RhIrO4 [Cmmm], +1.6% uniaxial strain along [001], other dimensions held by DFT-PBEsol (remark: doubtful) → E_strained − E_unstrained 5.025 meV/atom